Relaxed structures from a DFT study of an In vacancy near the interface of Al2O3 on In0.5Ga0.5As(110)

They can include metastable forms and reference structures, such as a clean host or a free molecule. Learned potentials proposed many of the starting structures, and made any amorphous part.

A periodic cell (Al60As54Ga30H4In23O90, charge -2, net moment 1 μB), relaxed in HSE06:
261
Lattice="11.849 0 0 0 12.4576 0 0.4713 -0.3127 30.4117" pbc="T T T"
As 1.619 4.156 0.168
As 1.608 8.27 0.203
As 7.357 8.276 0.203
As 1.625 0.029 0.32
As 7.793 4.164 0.449
Ga 3.08 6.217 0.492
Ga 9.05 1.95 0.74
Ga 8.892 6.467 0.706
Ga 8.934 10.042 0.756
As 7.724 12.311 0.838
Ga 2.753 2.147 0.904
Ga 2.709 10.336 0.857
H 8.541 12.307 2.118
In 0.341 4.155 2.506
In 6.076 4.194 2.519
In 0.248 8.239 2.47
In 6.038 8.233 2.496
In 0.146 12.42 2.52
As 4.409 6.195 2.588
As 10.451 6.187 2.566
As 4.395 10.301 2.635
In 5.827 -0.008 2.74
As 10.492 2.098 2.676
As 4.419 2.157 2.676
As 10.445 10.28 2.655
As 1.701 0.007 4.645
As 7.638 4.103 4.613
Ga 9.034 6.158 4.642
As 1.741 8.226 4.621
As 7.634 8.249 4.603
As 7.604 -0.02 4.69
Ga 2.948 2.213 4.734
Ga 3.037 6.06 4.654
Ga 3.016 10.35 4.712
Ga 8.979 10.338 4.682
Ga 9.058 2.047 4.775
As 1.46 4.181 4.882
In 11.879 0.146 6.689
As 10.523 2.405 6.719
In 6.03 4.128 6.703
As 10.39 6.091 6.715
As 4.419 6.181 6.717
In 0.106 8.215 6.666
In 6.018 8.236 6.681
As 4.45 10.346 6.722
As 10.397 10.377 6.704
In 6.009 -0.004 6.773
As 4.41 2.066 6.757
As 1.488 4.127 8.453
As 1.692 0.003 8.743
Ga 9.071 2.036 8.673
As 1.702 8.243 8.747
As 7.656 8.245 8.741
Ga 8.993 10.348 8.743
Ga 3.023 10.352 8.743
As 7.645 -0.021 8.812
Ga 2.965 2.179 8.8
As 7.623 4.077 8.793
Ga 2.979 6.063 8.751
Ga 9.008 6.132 8.785
In 0.208 4.089 10.719
In 11.953 -0.016 10.819
As 10.363 2.066 10.834
As 4.432 6.175 10.782
In 6.033 8.236 10.805
In 11.942 8.26 10.808
As 4.466 10.341 10.766
As 10.349 10.349 10.822
In 6.016 -0.006 10.865
As 4.401 2.045 10.873
In 6.018 4.101 10.854
As 10.388 6.145 10.868
Ga 3.096 6.177 12.836
Ga 3.146 10.331 12.835
Ga 8.899 10.364 12.821
As 1.736 -0.077 12.903
Ga 8.982 2.042 12.885
As 1.742 4.099 12.9
Ga 8.991 6.174 12.911
As 7.595 8.234 12.928
As 1.736 8.266 12.87
As 7.568 0.003 12.986
Ga 3.099 2.017 12.982
As 7.589 4.116 12.971
In 11.847 -0.105 14.847
As 10.261 10.296 14.845
As 10.451 2.063 14.908
In 11.949 8.332 14.909
As 4.569 10.398 14.869
In 5.967 4.088 15.049
In 12.04 4.113 14.987
As 4.358 6.171 14.968
As 10.427 6.182 14.97
In 5.993 8.219 15.016
As 4.438 1.992 15.144
In 6.238 -0.002 15.287
Ga 2.601 6.452 16.691
Ga 3.015 10.3 16.733
As 1.595 -0.1 16.931
As 7.868 3.89 16.928
Ga 8.945 10.28 16.926
Ga 2.795 2.017 17.013
Ga 9.006 6.06 16.968
As 1.364 8.48 17.136
Ga 9.486 1.866 17.164
As 7.566 8.091 17.166
As 1.464 4.242 17.316
As 7.822 0.004 17.433
H 3.957 10.399 18.014
H 7.133 3.978 18.248
O 3.579 6.619 18.336
O 10.339 9.952 18.305
O 10.725 2.734 18.424
O 9.951 5.502 18.844
O 3.4 1.433 18.911
Al 11.266 4.337 19.006
O 10.447 0.404 19.13
O 4.984 4.043 19.152
Al 11.003 11.294 19.227
Al 2.104 0.124 19.29
Al 3.788 5.263 19.407
Al 3.87 7.831 19.574
Al 7.05 8.421 19.62
O 5.172 9.008 19.59
Al 9.748 9.074 19.742
O 8.056 9.847 19.703
O 0.812 11.144 19.748
O 8.772 7.632 19.887
Al 11.145 1.766 19.952
Al 4.023 2.66 20.004
O 6.28 11.546 20.081
O 2.789 4.058 20.245
O 1.101 1.337 20.276
Al 9.011 5.996 20.255
Al 4.868 10.595 20.341
O 3.216 11.267 20.269
O 5.943 2.279 20.432
Al 6.239 3.997 20.409
O 2.322 8.359 20.364
O 7.354 5.359 20.547
O 0.774 5.72 20.467
O 4.531 6.48 20.519
Al 1.911 10.093 20.557
O 10.939 3.578 20.697
O 11.301 8.509 20.69
Al 6.325 0.653 20.775
O 10.077 10.686 20.788
Al 8.118 11.175 20.776
Al 0.821 7.39 20.936
O 8.051 0.498 21.139
O 6.701 7.926 21.398
Al 1.679 4.604 21.505
Al 5.937 6.302 21.61
O 10.679 1.197 21.722
O 3.546 2.121 21.69
Al 1.85 1.769 21.8
O 5.447 4.487 21.927
O 9.85 5.9 21.874
Al 11.197 9.913 21.989
O 5.243 0.391 22.086
O 4.986 10.166 22.116
Al 10.246 4.165 22.232
O 1.208 9.934 22.171
Al 9.02 1.389 22.251
O 7.765 10.46 22.406
O 1.136 3.187 22.524
O 8.762 3.123 22.615
Al 6.462 9.234 22.555
O 2.634 5.412 22.747
O 0.589 7.078 22.748
O 1.417 0.487 22.974
Al 4.824 1.947 23.009
Al 10.648 7.122 23.015
Al 11.471 0.402 23.078
O 5.199 6.573 23.18
O 10.433 8.851 23.197
O 11.053 11.216 23.301
Al 4.763 11.586 23.251
Al 4.33 5.008 23.354
O 8.957 0.413 23.727
O 11.143 4.359 23.732
Al 1.979 9.644 23.739
O 2.905 8.161 23.846
O 6.459 1.944 23.892
Al 1.976 6.6 23.938
Al 7.968 11.365 23.958
Al 7.608 3.275 24.119
O 4.287 3.395 24.058
O 4.093 0.71 24.166
O 6.146 8.708 24.187
O 3.214 10.88 24.152
O 6.27 11.671 24.187
Al 0.478 2.972 24.317
O 11.193 1.535 24.392
Al 4.537 7.626 24.417
Al 2.349 0.545 24.502
O 10.137 6.681 24.632
Al 10.729 10.016 24.604
O 6.944 4.731 24.655
O 3.608 6.007 24.923
O 0.705 9.662 24.921
O 2.076 2.222 24.958
O 8.877 10.255 24.957
Al 9.511 1.259 25.246
Al 6.009 0.637 25.287
Al 11.25 5.311 25.279
O 8.829 2.897 25.357
O 0.917 6.378 25.407
Al 3.699 2.773 25.592
O 12.112 3.821 25.873
Al 6.566 8.483 25.906
O 7.733 0.449 25.963
Al 3.334 11.036 26.002
O 2.051 -0.211 26.055
O 7.54 6.989 26.073
O 4.835 8.149 26.131
Al 9.29 7.008 26.167
O 5.025 1.787 26.336
Al 6.865 5.287 26.287
O 4.957 11.459 26.292
O 10.783 10.303 26.367
Al 3.785 5.593 26.658
O 2.996 3.97 26.75
O 10.208 5.622 26.768
O 2.536 9.699 26.823
Al 0.663 9.935 26.779
Al 9.001 10.082 26.786
O 10.093 1.404 26.891
O 7.152 9.8 26.912
O 5.382 5.414 27.061
Al 8.998 3.034 27.165
Al 1.186 6.808 27.157
Al 1.327 3.651 27.294
O 9.465 8.354 27.279
O 2.906 6.953 27.431
O 7.743 4.291 27.482
Al 3.747 8.554 27.521
O 12.154 8.267 27.581
Al 7.947 0.329 27.732
Al 5.78 10.723 27.679
O 0.953 1.95 27.834
Al 1.767 0.288 27.885
O 0.745 5.264 27.955
O 0.509 11.42 27.966
O 9.089 11.448 27.97
Al 4.979 1.192 28.084
O 3.427 0.497 28.214
O 6.304 -0.138 28.287
Al 11.093 1.831 28.265
O 8.05 1.978 28.274
O 10.419 3.488 28.315
Al 10.861 5.194 28.369
O 4.762 9.573 28.456
Al 10.672 8.242 28.634
Al 10.734 11.463 28.803
Al 6.967 3.307 28.868
O 5.444 2.56 29.005
O 10.513 6.598 29.344
O 10.712 0.673 29.498
O 10.579 9.799 29.49
H 4.599 5.934 29.724

A periodic cell (Al60As54Ga30H4In23O90, charge -3), relaxed in HSE06:
261
Lattice="11.849 0 0 0 12.4576 0 0.4713 -0.3127 30.4117" pbc="T T T"
As 1.592 4.204 0.184
As 1.58 8.329 0.2
As 7.337 8.352 0.197
As 1.616 0.099 0.307
As 7.654 4.314 0.475
Ga 3.047 6.274 0.504
Ga 8.882 6.552 0.728
Ga 8.945 10.085 0.741
As 7.741 12.431 0.838
Ga 2.744 2.209 0.921
Ga 2.687 10.394 0.858
Ga 8.827 2.204 1.002
H 8.582 12.352 2.098
In 0.094 0.038 2.487
In 0.315 4.249 2.532
In 0.227 8.291 2.481
In 6.011 8.299 2.502
In 5.992 4.28 2.605
As 4.348 6.285 2.612
As 10.404 6.259 2.606
As 4.365 10.362 2.635
In 5.829 0.039 2.719
As 4.399 2.195 2.688
As 10.464 2.194 2.742
As 10.42 10.343 2.658
As 1.645 0.056 4.629
As 7.627 4.194 4.636
As 7.603 8.31 4.598
As 7.576 0.048 4.693
Ga 2.916 2.251 4.736
Ga 2.981 6.136 4.684
As 1.672 8.287 4.66
Ga 2.961 10.402 4.71
Ga 8.935 10.403 4.696
Ga 9.02 2.119 4.841
Ga 9.056 6.263 4.781
As 1.445 4.22 4.897
In 11.815 0.162 6.684
As 10.525 2.431 6.749
In 6.004 4.167 6.715
As 10.531 5.898 6.708
As 4.396 6.228 6.725
In 11.797 8.178 6.67
In 5.987 8.296 6.679
As 4.406 10.391 6.716
As 10.363 10.406 6.706
In 5.976 0.033 6.773
As 4.383 2.102 6.759
As 1.476 4.143 8.456
Ga 9.039 6.221 8.64
As 1.662 0.028 8.729
Ga 9.037 2.082 8.67
Ga 2.937 6.109 8.744
As 1.647 8.276 8.711
As 7.622 8.287 8.743
Ga 2.978 10.376 8.737
Ga 8.948 10.389 8.732
As 7.614 0.023 8.817
Ga 2.943 2.203 8.806
As 7.623 4.147 8.785
In 0.168 4.132 10.702
In 11.926 0.008 10.802
As 10.339 2.094 10.833
In 6.006 4.134 10.827
As 4.406 6.201 10.776
As 10.348 6.182 10.822
In 6.006 8.264 10.794
In 11.922 8.279 10.793
As 4.435 10.362 10.763
As 10.325 10.372 10.812
In 5.99 0.013 10.864
As 4.391 2.071 10.876
Ga 3.076 6.197 12.826
Ga 3.126 10.351 12.828
Ga 8.885 10.38 12.813
As 1.718 -0.056 12.893
Ga 8.961 2.062 12.875
As 1.72 4.119 12.888
Ga 8.981 6.194 12.876
As 1.717 8.287 12.864
As 7.578 8.251 12.92
As 7.552 0.018 12.987
Ga 3.081 2.039 12.97
As 7.572 4.137 12.96
In 11.834 -0.093 14.835
As 10.251 10.305 14.843
As 10.437 2.075 14.9
In 11.942 8.341 14.906
As 4.553 10.409 14.87
In 5.952 4.099 15.034
In 12.031 4.124 14.978
As 4.342 6.181 14.962
As 10.418 6.193 14.951
In 5.98 8.229 15.006
As 4.426 1.999 15.141
In 6.229 0.006 15.286
Ga 2.595 6.449 16.691
Ga 3.003 10.297 16.734
As 1.576 -0.104 16.934
As 7.857 3.897 16.921
Ga 9 6.065 16.943
Ga 8.946 10.282 16.926
Ga 2.788 2.008 17.008
Ga 9.467 1.872 17.145
As 1.355 8.474 17.141
As 7.562 8.092 17.16
As 1.457 4.233 17.315
As 7.818 0.008 17.438
H 3.944 10.394 18.018
H 7.139 3.994 18.249
O 3.581 6.603 18.334
O 10.346 9.937 18.303
O 10.715 2.703 18.42
O 9.956 5.48 18.843
O 3.407 1.416 18.908
Al 11.259 4.306 18.988
O 4.991 4.024 19.148
O 10.448 0.376 19.154
Al 11.02 11.272 19.226
Al 2.114 0.109 19.287
Al 3.792 5.243 19.4
Al 3.883 7.812 19.572
Al 7.063 8.404 19.614
O 5.182 8.993 19.588
Al 9.763 9.054 19.741
O 8.071 9.829 19.701
O 0.828 11.123 19.75
O 8.786 7.613 19.886
Al 11.15 1.743 19.954
Al 4.033 2.639 20.002
O 6.295 11.525 20.08
O 2.801 4.035 20.244
O 1.109 1.318 20.276
Al 9.025 5.976 20.254
Al 4.881 10.578 20.343
O 3.23 11.254 20.275
O 5.957 2.258 20.423
Al 6.25 3.977 20.401
O 2.341 8.344 20.367
O 7.365 5.34 20.546
O 0.802 5.708 20.476
O 4.544 6.459 20.512
Al 1.929 10.076 20.56
O 10.951 3.558 20.691
O 11.32 8.489 20.689
Al 6.341 0.634 20.771
O 10.093 10.659 20.792
Al 8.137 11.156 20.774
Al 0.842 7.375 20.942
O 8.065 0.477 21.144
O 6.711 7.905 21.391
Al 1.695 4.583 21.506
Al 5.95 6.28 21.603
O 10.691 1.182 21.729
O 3.559 2.097 21.688
Al 1.862 1.747 21.8
O 5.459 4.463 21.921
O 9.865 5.878 21.875
Al 11.214 9.887 21.99
O 5.26 0.37 22.083
O 5.003 10.147 22.117
Al 10.263 4.142 22.23
O 1.227 9.91 22.174
Al 9.032 1.37 22.257
O 7.785 10.433 22.4
O 1.148 3.166 22.521
O 8.775 3.104 22.616
Al 6.478 9.212 22.551
O 2.653 5.386 22.748
O 0.607 7.058 22.754
O 1.427 0.464 22.972
Al 4.838 1.921 23.009
Al 10.667 7.094 23.02
Al 11.481 0.379 23.083
O 5.218 6.548 23.175
O 10.448 8.823 23.196
O 11.069 11.19 23.3
Al 4.781 11.567 23.255
Al 4.351 4.981 23.354
O 8.974 0.392 23.73
O 11.158 4.333 23.732
Al 2.007 9.62 23.742
O 2.928 8.133 23.843
O 6.477 1.92 23.89
Al 1.995 6.573 23.938
Al 7.992 11.339 23.949
Al 7.622 3.254 24.122
O 4.304 3.368 24.056
O 4.106 0.686 24.16
O 6.167 8.681 24.182
O 3.238 10.857 24.153
O 6.298 11.655 24.179
Al 0.493 2.944 24.318
O 11.205 1.51 24.398
Al 4.558 7.595 24.415
Al 2.361 0.517 24.501
O 10.156 6.65 24.637
Al 10.75 9.988 24.604
O 6.943 4.705 24.654
O 2.092 2.199 24.946
O 3.632 5.976 24.922
O 0.722 9.622 24.91
O 8.901 10.232 24.951
Al 6.037 0.61 25.293
Al 9.517 1.243 25.256
Al 11.267 5.277 25.285
O 8.842 2.885 25.362
O 0.938 6.342 25.403
Al 3.713 2.742 25.589
O 12.127 3.79 25.875
Al 6.589 8.447 25.9
O 7.756 0.442 25.973
Al 3.359 11.031 26.017
O 2.065 -0.233 26.051
O 7.559 6.951 26.071
O 4.866 8.097 26.128
Al 9.309 6.969 26.173
O 5.041 1.758 26.332
Al 6.879 5.254 26.289
O 4.996 11.436 26.275
O 10.809 10.267 26.367
O 3.008 3.939 26.747
Al 3.804 5.56 26.658
O 10.224 5.582 26.775
O 2.575 9.655 26.788
Al 0.7 9.885 26.764
Al 9.02 10.048 26.778
O 10.1 1.402 26.898
O 7.175 9.765 26.898
O 5.398 5.369 27.071
Al 9.024 3.008 27.183
Al 1.208 6.77 27.153
Al 1.34 3.616 27.298
O 9.484 8.322 27.273
O 2.927 6.921 27.428
O 7.761 4.263 27.483
Al 3.774 8.521 27.509
O 12.173 8.226 27.567
Al 7.988 0.312 27.748
Al 5.812 10.698 27.668
O 0.981 1.918 27.834
Al 1.782 0.241 27.934
O 9.111 11.411 27.946
O 0.758 5.235 27.952
O 0.585 11.317 27.95
Al 4.999 1.147 28.079
O 3.466 0.409 28.183
O 6.337 -0.166 28.281
Al 11.116 1.785 28.292
O 8.068 1.963 28.304
O 10.439 3.457 28.346
Al 10.878 5.163 28.385
O 4.787 9.55 28.433
Al 10.695 8.212 28.628
Al 10.788 11.403 28.745
Al 6.962 3.287 28.862
O 5.445 2.524 28.994
O 10.515 6.577 29.345
O 10.826 0.551 29.427
O 10.591 9.765 29.478
H 4.575 5.986 29.741

A periodic cell (Al60As54Ga30H4In23O90, charge +2, net moment 1 μB), relaxed in HSE06:
261
Lattice="11.849 0 0 0 12.4576 0 0.4713 -0.3127 30.4117" pbc="T T T"
As 1.642 4.141 0.239
As 1.647 8.225 0.197
As 7.308 8.246 0.198
As 1.654 12.427 0.311
As 7.779 4.125 0.424
Ga 3.099 6.19 0.538
Ga 9.044 1.888 0.597
Ga 8.865 6.444 0.619
Ga 8.906 10.016 0.705
Ga 2.757 10.29 0.829
As 7.712 12.278 0.836
Ga 2.744 2.092 0.911
H 8.553 12.288 2.099
In 0.167 4.124 2.388
In 0.277 8.222 2.417
In 6.093 4.163 2.483
As 10.431 6.21 2.514
In 6.068 8.178 2.512
In 0.171 12.341 2.464
As 10.482 2.008 2.579
As 10.445 10.234 2.614
As 4.45 10.255 2.618
As 4.416 2.14 2.709
As 4.406 6.145 2.656
In 5.837 12.428 2.724
Ga 9.023 2.05 4.578
As 7.65 4.101 4.601
Ga 9.064 6.139 4.571
As 1.745 8.224 4.605
As 7.679 8.21 4.614
Ga 9.022 10.303 4.639
As 1.733 12.365 4.604
As 7.649 -0.044 4.668
As 1.53 4.116 4.736
Ga 3.086 6.148 4.735
Ga 3.109 10.291 4.678
Ga 2.985 2.039 4.755
As 10.474 2.149 6.636
As 10.486 6.042 6.647
In 0.162 -0.025 6.66
In 6.099 4.123 6.717
In 0.163 8.23 6.662
In 6.081 8.206 6.693
As 4.516 10.31 6.706
As 10.413 10.332 6.692
In 6.1 -0.063 6.76
As 4.477 2.043 6.754
As 0.175 4.099 6.849
As 4.445 6.139 6.782
As 7.735 8.219 8.734
Ga 3.151 10.281 8.75
As 7.732 -0.019 8.797
Ga 9.102 2.067 8.761
As 7.695 4.092 8.789
Ga 9.095 6.13 8.763
Ga 3.058 6.192 8.835
As 1.719 8.264 8.76
Ga 9.066 10.331 8.759
As 1.712 12.335 8.784
Ga 3.388 1.606 8.865
As 4.509 6.165 10.823
In 6.135 8.224 10.823
As 4.559 10.321 10.763
As 10.398 10.347 10.833
In 0.181 -0.061 10.915
In 6.139 -0.046 10.895
As 10.436 2.02 10.853
In 6.122 4.12 10.883
As 10.427 6.231 10.858
In 0.189 8.308 10.874
As 4.515 2.035 10.951
In 11.908 4.135 11.102
Ga 3.236 10.317 12.848
As 1.868 4.099 12.942
Ga 3.19 6.212 12.89
As 7.66 8.236 12.942
As 1.809 8.27 12.91
Ga 8.966 10.355 12.855
As 1.798 -0.112 12.953
As 7.645 -0.003 13.009
Ga 9.031 2.043 12.978
As 7.656 4.116 12.995
Ga 9.039 6.182 12.975
Ga 3.149 1.957 13.06
As 4.648 10.398 14.846
In 11.883 -0.118 14.904
In 11.991 8.34 14.946
As 10.302 10.291 14.864
As 10.496 2.049 14.973
In 12.07 4.105 15.031
As 4.436 6.169 14.993
As 10.479 6.185 14.995
In 6.056 8.219 15.044
In 6.055 4.092 15.117
As 4.498 2.013 15.165
In 6.271 0.01 15.305
Ga 2.646 6.462 16.695
Ga 3.095 10.338 16.719
As 1.675 -0.078 16.903
Ga 8.934 10.27 16.931
Ga 2.824 2.058 17.037
As 7.945 3.845 16.966
Ga 9.037 6.037 17.019
As 1.447 8.522 17.128
As 7.596 8.081 17.17
Ga 9.626 1.769 17.325
As 1.512 4.275 17.302
As 7.832 -0.007 17.424
H 4.075 10.482 17.955
H 7.121 4.015 18.224
O 3.588 6.63 18.341
O 10.323 9.992 18.294
O 10.832 2.832 18.452
O 3.388 1.462 18.898
O 9.962 5.552 18.852
O 10.475 0.497 19.008
Al 11.328 4.45 19.115
O 4.981 4.06 19.15
Al 10.96 11.348 19.221
Al 2.091 0.137 19.288
Al 3.8 5.284 19.423
Al 3.844 7.844 19.589
Al 7.021 8.445 19.625
O 5.146 9.022 19.575
Al 9.72 9.105 19.727
O 8.031 9.874 19.686
O 0.775 11.186 19.716
O 8.74 7.661 19.863
Al 11.161 1.827 19.965
Al 4.011 2.684 20.003
O 6.247 11.567 20.067
O 2.763 4.089 20.227
O 3.177 11.261 20.226
O 1.094 1.359 20.269
Al 8.978 6.03 20.251
O 2.266 8.356 20.339
Al 4.837 10.61 20.327
O 5.918 2.294 20.431
Al 6.229 4.009 20.42
O 0.682 5.689 20.399
O 7.332 5.379 20.535
O 4.507 6.504 20.537
Al 1.856 10.1 20.525
O 10.906 3.602 20.738
O 11.26 8.536 20.664
Al 6.29 0.668 20.778
O 10.052 10.743 20.763
Al 8.065 11.192 20.776
Al 0.759 7.385 20.896
O 8.022 0.517 21.112
O 6.679 7.946 21.394
Al 1.644 4.613 21.492
Al 5.921 6.321 21.617
O 10.645 1.184 21.678
O 3.525 2.147 21.678
Al 1.836 1.785 21.798
O 5.429 4.505 21.926
O 9.803 5.93 21.866
Al 11.156 9.944 21.978
O 5.202 0.402 22.081
O 1.163 9.959 22.144
O 4.951 10.18 22.099
Al 8.99 1.402 22.231
Al 10.176 4.196 22.242
O 7.729 10.48 22.402
O 1.115 3.201 22.515
O 8.715 3.133 22.609
Al 6.426 9.252 22.552
O 2.601 5.439 22.715
O 0.543 7.066 22.701
O 1.388 0.504 22.962
Al 4.791 1.963 23.002
Al 10.604 7.147 22.999
Al 11.441 0.417 23.053
O 5.171 6.59 23.18
O 10.402 8.875 23.184
Al 4.726 11.594 23.239
Al 4.299 5.026 23.342
O 11.015 11.237 23.297
O 8.913 0.432 23.711
O 11.106 4.384 23.712
Al 1.931 9.66 23.713
O 2.856 8.177 23.827
O 6.415 1.955 23.891
Al 1.936 6.614 23.912
O 4.245 3.411 24.044
Al 7.923 11.386 23.958
Al 7.56 3.288 24.114
O 3.175 10.889 24.13
O 4.057 0.729 24.165
O 6.101 8.731 24.181
O 6.221 11.677 24.192
Al 0.434 2.993 24.286
O 11.15 1.559 24.357
Al 4.492 7.649 24.399
Al 2.315 0.569 24.486
O 10.092 6.703 24.615
Al 10.69 10.038 24.601
O 6.89 4.737 24.662
O 3.566 6.024 24.908
O 0.666 9.684 24.912
O 2.028 2.24 24.967
O 8.843 10.276 24.957
Al 9.48 1.279 25.219
Al 5.963 0.658 25.272
O 8.788 2.91 25.349
Al 11.201 5.334 25.251
O 0.876 6.389 25.386
Al 3.668 2.786 25.577
O 12.048 3.835 25.845
Al 6.52 8.495 25.895
O 2.021 -0.202 26.033
O 7.682 0.458 25.952
Al 3.291 11.024 25.964
O 7.49 6.999 26.068
Al 9.238 7.021 26.144
O 4.787 8.166 26.12
O 4.98 1.795 26.343
Al 6.813 5.3 26.288
O 4.894 11.464 26.31
O 10.746 10.308 26.383
Al 3.753 5.612 26.637
O 2.965 3.987 26.734
O 10.17 5.644 26.751
O 2.49 9.709 26.82
Al 0.629 9.939 26.765
Al 8.948 10.09 26.777
O 10.058 1.407 26.87
O 7.103 9.807 26.916
O 5.339 5.431 27.086
Al 1.154 6.805 27.132
Al 8.945 3.036 27.15
Al 1.29 3.662 27.215
O 9.415 8.359 27.273
O 2.868 6.959 27.435
O 7.691 4.29 27.484
Al 3.707 8.562 27.505
O 12.126 8.264 27.585
Al 7.879 0.327 27.712
Al 5.722 10.721 27.683
Al 1.728 0.324 27.794
O 0.916 1.983 27.822
O 0.719 5.252 27.945
O 0.474 11.462 27.961
O 9.036 11.458 27.97
Al 4.922 1.191 28.083
Al 11.055 1.852 28.227
O 6.248 -0.139 28.297
O 3.351 0.544 28.256
O 8.009 1.972 28.271
O 10.364 3.497 28.313
Al 10.83 5.195 28.329
O 4.706 9.57 28.479
Al 10.631 8.242 28.597
Al 6.908 3.297 28.839
Al 10.687 11.47 28.752
O 5.396 2.542 29.039
O 10.475 6.59 29.337
O 10.66 0.703 29.489
O 10.538 9.801 29.476
H 4.679 5.855 29.835
